DFT results

| compound | case | method | remark | result |
|---|---|---|---|---|
| glassy Zr₂Al₂O₇ | reaction Al-O + HCl → Al-Cl + H-O of one molecule with one Al-O bond, at one 1.83 Å bond picked for a low product, with the attacked Al bonded to 5 O, and the leaving O to 2 Al and 1 Zr at angles of 111° and 127° to the bond, in the product | r2SCAN+rVV10 | a learned potential made the glass; other bonds change too; the molecule splits at another bond first; the attacked bond doesn't fully break | Al(attacked)–O(leaving) distance 1.95 Å; separation between the Al under attack and the incoming molecule's Cl 2.55 Å; distance of the transferred hydrogen atom from the molecule's chlorine atom 2.35 Å; distance between the leaving-group oxygen and the transferring hydrogen 1.01 Å |
| glassy LaAlO₃ | reaction Al-O + H2O → Al-OH + H-O of one molecule with one Al-O bond, after reaction, 1.78 Å bond chosen as representative, attacked AlO_4 site, leaving O bound to 2 Al and 1 La at 114° and 122° to the reacting bond | r2SCAN+rVV10 | a learned potential made the glass; other bonds change too | Al(attacked)–O(leaving) distance 2.79 Å; separation between the Al under attack and the incoming molecule's O 1.83 Å; distance of the transferred hydrogen atom from the molecule's oxygen atom 2.81 Å; distance between the leaving-group oxygen and the transferring hydrogen 1.01 Å |